Simulation summary

## LiZrPdAl in F-43m, No. 216
DFT-PBEsol results
effective mass of electrons: 1.06 mₑ